| Compound | Space group | Case | Theory | Ionization potential [eV] |
|---|---|---|---|---|
| monoclinic V₂Sn₃S₁₀ | C2/m, #12 | two-dimensional crystal, 2L | DFT-r2SCAN | 6.5 |
| cubic Cs₂RbAsF₆(110) | Fm-3m, #225 | 6.6 Å thick layer | DFT-r2SCAN | 5.3 |